Simulation summary

With HSE, we obtain for AuCs₅Br₄ (I4/mmm, No. 139) an a-axis length of 5.210 Å, a lattice parameter c of 36.86 Å, a theoretical density of 3.920 g/cm3, an average distance from each atom to its closest neighbor of 3.673 Å and a separation of the closest pair of atoms of 3.666 Å.
Calculations on a neutral Pt-on-Al antisite (11-fold site) in Co2PtCu4Al3 (P3m1) (30-atom cell) with r²SCAN yield a near-Fermi-level density of states (DOS, window half-width ≈ 0.4 eV) of 0.478 states/eV per atom, a spin polarization near the Fermi level of -27.56 %, a net spin magnetization integrated over the cell of 10.07 μB and a largest local magnetic moment (spin contribution) of 1.832 μB.